[transition-state theory on r²SCAN+rVV10] clean (111) facet of Cu, WCl5 adsorbed, 0.88 nm² cell: Arrhenius parameter E_a of molecular desorption at 250 °C = 2.72 eV, log10(A_des / s⁻¹) for molecular desorption at 250 °C = 17.6, log10 of the first-order rate constant for molecular desorption in s⁻¹ at 150 °C = -14.8, log10 of the first-order rate constant for molecular desorption in s⁻¹ at 250 °C = -8.6, log10 of the first-order rate constant for molecular desorption in s⁻¹ at 350 °C = -4.4, log10 of the first-order rate constant for molecular desorption in s⁻¹ at 450 °C = -1.4
[transition-state theory on rev-vdW-DF2//r²SCAN+rVV10] clean (100)-oriented TiN surface, MoCl5 adsorbed on a full inhibitor layer of acetic acid (bound by AcOH → C2H3O2* + ½ H2; 5.6 per nm²), less one molecule per cell,, 1.78 nm² cell (remark: not checked against measurements; with estimated vibrations): Arrhenius parameter E_a of molecular desorption at 400 °C = 2.71 eV, log10 of the first-order rate constant for molecular desorption in s⁻¹ at 250 °C = -6.9, log10 of the first-order rate constant for molecular desorption in s⁻¹ at 400 °C = -1.0, log10 of the first-order rate constant for molecular desorption in s⁻¹ at 550 °C = 2.7
[transition-state theory on optB88-vdW//r²SCAN+rVV10] clean (0001) facet of Ru, 1,3-dimethylimidazol-2-ylidene adsorbed, 1.01 nm² cell (remark: not checked against measurements): Arrhenius parameter E_a of molecular desorption at 250 °C = 2.56 eV, log10 of the first-order rate constant for molecular desorption in s⁻¹ at 150 °C = -11.0, log10 of the first-order rate constant for molecular desorption in s⁻¹ at 250 °C = -5.1, log10 of the first-order rate constant for molecular desorption in s⁻¹ at 350 °C = -1.1, log10 of the first-order rate constant for molecular desorption in s⁻¹ at 450 °C = 1.7
[transition-state theory on r²SCAN+rVV10] amorphous HfO2 with 6.7 OH per nm², HfI4 adsorbed, 1.19 nm² cell (remark: not checked against measurements; one patch of a glass that a learned potential made): Arrhenius parameter E_a of molecular desorption at 250 °C = 2.81 eV, log10(A_des / s⁻¹) for molecular desorption at 250 °C = 18.2, log10 of the first-order rate constant for molecular desorption in s⁻¹ at 150 °C = -15.3, log10 of the first-order rate constant for molecular desorption in s⁻¹ at 250 °C = -8.9, log10 of the first-order rate constant for molecular desorption in s⁻¹ at 350 °C = -4.6, log10 of the first-order rate constant for molecular desorption in s⁻¹ at 450 °C = -1.4
[transition-state theory on r²SCAN+rVV10] non-crystalline Ta2O5 with 4.7 surface OH groups per square nanometer, tricarbonyl(trimethylenemethane)ruthenium adsorbed, 1.27 nm² cell (remark: not checked against measurements; one patch of a glass that a learned potential made; the slab has a lower form): Arrhenius parameter E_a of molecular desorption at 250 °C = 0.85 eV, log10(A_des / s⁻¹) for molecular desorption at 250 °C = 17.5, log10 of the first-order rate constant for molecular desorption in s⁻¹ at 150 °C = 7.3, log10 of the first-order rate constant for molecular desorption in s⁻¹ at 250 °C = 9.3, log10 of the first-order rate constant for molecular desorption in s⁻¹ at 350 °C = 10.6, log10 of the first-order rate constant for molecular desorption in s⁻¹ at 450 °C = 11.5
[transition-state theory on r²SCAN+rVV10] amorphous MoO3, OH coverage 4.1 nm⁻² (native MoOx model), tetrakis(dimethylamido)hafnium adsorbed on a full inhibitor layer of ethanol (bound by EtOH + OH* → C2H5O* + H2O; 3.4 per nm²), less one molecule per cell,, 1.46 nm² cell (remark: not checked against measurements; a structure isn't fully relaxed; one patch of a glass that a learned potential made; with estimated vibrations): Arrhenius parameter E_a of molecular desorption at 250 °C = 2.09 eV, log10(A_des / s⁻¹) for molecular desorption at 250 °C = 20.4, log10 of the first-order rate constant for molecular desorption in s⁻¹ at 150 °C = -4.5, log10 of the first-order rate constant for molecular desorption in s⁻¹ at 250 °C = 0.2, log10 of the first-order rate constant for molecular desorption in s⁻¹ at 350 °C = 3.5
[transition-state theory on rev-vdW-DF2//r²SCAN+rVV10] Mo(110), with half a layer of O in threefold hollows (2×1), RuO4 adsorbed, 1.12 nm² cell (remark: not checked against measurements; includes a rearrangement of the surface; the adsorbed molecule has a nearly broken bond): Arrhenius parameter E_a of molecular desorption at 250 °C = 6.28 eV, log10 of the first-order rate constant for molecular desorption in s⁻¹ at 150 °C = -57.1, log10 of the first-order rate constant for molecular desorption in s⁻¹ at 250 °C = -42.8, log10 of the first-order rate constant for molecular desorption in s⁻¹ at 350 °C = -33.1, log10 of the first-order rate constant for molecular desorption in s⁻¹ at 450 °C = -26.2
[transition-state theory on optB88-vdW//r²SCAN+rVV10] amorphous SiO2 with 4.1 OH per nm², H2 adsorbed on a full inhibitor layer of ethanol (bound by EtOH + OH* → C2H5O* + H2O; 3.4 per nm²), 1.45 nm² cell (remark: r2SCAN+rVV10 missed its lab check on layers' densities and losses; one patch of a glass that a learned potential made; the slab has a lower form): Arrhenius parameter E_a of molecular desorption at 250 °C = 0.08 eV, log10 of the first-order rate constant for molecular desorption in s⁻¹ at 150 °C = 11.3, log10 of the first-order rate constant for molecular desorption in s⁻¹ at 250 °C = 11.5, log10 of the first-order rate constant for molecular desorption in s⁻¹ at 350 °C = 11.6, log10 of the first-order rate constant for molecular desorption in s⁻¹ at 450 °C = 11.7
[transition-state theory on HSE06-D3(BJ)//r²SCAN+rVV10] clean, unfunctionalized surface of amorphous Al2O3, tetrakis(dimethylamido)hafnium adsorbed on a full inhibitor layer of (dimethylamino)trimethylsilane (bound by SiMe3(NMe2) → SiC4H12N* + CH3*; 0.9 per nm²), 1.11 nm² cell (remark: not checked against measurements; one patch of a glass that a learned potential made; with estimated vibrations): Arrhenius parameter E_a of molecular desorption at 250 °C = 1.19 eV, log10 of the first-order rate constant for molecular desorption in s⁻¹ at 150 °C = 4.9, log10 of the first-order rate constant for molecular desorption in s⁻¹ at 250 °C = 7.7, log10 of the first-order rate constant for molecular desorption in s⁻¹ at 350 °C = 9.5
[transition-state theory on rev-vdW-DF2//r²SCAN+rVV10] Cu2O(100) with 5.6 bridging OH per 100 Å² (model for the native oxide on copper), 3-hexyne adsorbed, 1.43 nm² cell (remark: not checked against measurements): Arrhenius parameter E_a of molecular desorption at 250 °C = 0.54 eV, log10 of the first-order rate constant for molecular desorption in s⁻¹ at 150 °C = 10.4, log10 of the first-order rate constant for molecular desorption in s⁻¹ at 250 °C = 11.6, log10 of the first-order rate constant for molecular desorption in s⁻¹ at 350 °C = 12.5, log10 of the first-order rate constant for molecular desorption in s⁻¹ at 450 °C = 13.0
[transition-state theory on optB88-vdW//r²SCAN+rVV10] non-crystalline TiO2 with 4.1 surface OH groups per square nanometer, bis(2,4-dimethylpentadienyl)ruthenium adsorbed, 1.46 nm² cell (remark: not checked against measurements; one patch of a glass that a learned potential made): Arrhenius parameter E_a of molecular desorption at 250 °C = 1.35 eV, log10 of the first-order rate constant for molecular desorption in s⁻¹ at 150 °C = 1.6, log10 of the first-order rate constant for molecular desorption in s⁻¹ at 250 °C = 4.7, log10 of the first-order rate constant for molecular desorption in s⁻¹ at 350 °C = 6.8, log10 of the first-order rate constant for molecular desorption in s⁻¹ at 450 °C = 8.3
[transition-state theory on r²SCAN+rVV10] bare W(110), MoO2Cl2 adsorbed on a full inhibitor layer of butanethiol (bound by BuSH → C4H9* + S* + ½ H2; 2.7 per nm²), less one molecule per cell,, 1.48 nm² cell (remark: not checked against measurements; with estimated vibrations): Arrhenius parameter E_a of molecular desorption at 400 °C = 3.90 eV, log10(A_des / s⁻¹) for molecular desorption at 400 °C = 18.0, log10 of the first-order rate constant for molecular desorption in s⁻¹ at 250 °C = -19.6, log10 of the first-order rate constant for molecular desorption in s⁻¹ at 400 °C = -11.2, log10 of the first-order rate constant for molecular desorption in s⁻¹ at 550 °C = -5.9
[transition-state theory on r²SCAN+rVV10] amorphous Si3N4 with 4.3 NH2 and 4.3 NH per nm², bis(tert-butylimido)bis(dimethylamido)molybdenum adsorbed on a full inhibitor layer of acetylacetone (enol) (bound by Hacac + NH2* → C5H7O2* + NH3; 3.4 per nm²), less one molecule per cell,, 1.16 nm² cell (remark: not checked against measurements; crowded by its periodic images; one patch of a glass that a learned potential made; the slab has a lower form; with estimated vibrations): Arrhenius parameter E_a of molecular desorption at 250 °C = 0.77 eV, log10(A_des / s⁻¹) for molecular desorption at 250 °C = 19.7, log10 of the first-order rate constant for molecular desorption in s⁻¹ at 150 °C = 10.5, log10 of the first-order rate constant for molecular desorption in s⁻¹ at 250 °C = 12.3
[transition-state theory on r²SCAN+rVV10] amorphous WO3 with 4.1 OH per nm² (a model of tungsten's native oxide), Hf(NO3)4 adsorbed, 1.46 nm² cell (remark: not checked against measurements; one patch of a glass that a learned potential made): Arrhenius parameter E_a of molecular desorption at 250 °C = 1.38 eV, log10(A_des / s⁻¹) for molecular desorption at 250 °C = 19.6, log10 of the first-order rate constant for molecular desorption in s⁻¹ at 150 °C = 3.2, log10 of the first-order rate constant for molecular desorption in s⁻¹ at 250 °C = 6.4, log10 of the first-order rate constant for molecular desorption in s⁻¹ at 350 °C = 8.5, log10 of the first-order rate constant for molecular desorption in s⁻¹ at 450 °C = 10.0
[transition-state theory on rev-vdW-DF2//r²SCAN+rVV10] clean (111) facet of Pt, tetrakis(dimethylamido)hafnium adsorbed on a full inhibitor layer of trimethoxy(propyl)silane (bound by Si(nPr)(OMe)3 → SiC6H15O3* + ½ H2; 1.8 per nm²), less one molecule per cell,, 1.67 nm² cell (remark: not checked against measurements; with estimated vibrations): Arrhenius parameter E_a of molecular desorption at 250 °C = 2.75 eV, log10 of the first-order rate constant for molecular desorption in s⁻¹ at 150 °C = -9.8, log10 of the first-order rate constant for molecular desorption in s⁻¹ at 250 °C = -3.5, log10 of the first-order rate constant for molecular desorption in s⁻¹ at 350 °C = 0.7
[transition-state theory on r²SCAN+rVV10] bare Co(0001), HfCl4 adsorbed on a full inhibitor layer of acetic acid (bound by AcOH → C2H3O2* + ½ H2; 6.8 per nm²), less one molecule per cell,, 1.47 nm² cell (remark: not checked against measurements; the inhibitors move aside, over an unknown barrier; with estimated vibrations): Arrhenius parameter E_a of molecular desorption at 250 °C = 2.22 eV, log10(A_des / s⁻¹) for molecular desorption at 250 °C = 17.5, log10 of the first-order rate constant for molecular desorption in s⁻¹ at 150 °C = -9.0, log10 of the first-order rate constant for molecular desorption in s⁻¹ at 250 °C = -3.9, log10 of the first-order rate constant for molecular desorption in s⁻¹ at 350 °C = -0.5